DFT results

amorphous InGaZnO4 of low density (5.53 g/cm³), Ga atom (bonded to 4 O at 1.83 to 1.86 Å) (the higher in coupling of 2 such), defect-free, quenched sample 4
functional: LAK on r2SCAN geometries
remark: such values missed their lab check; a learned potential made the glass
⁷¹Ga quadrupole coupling constant (C_Q): 18.0 MHz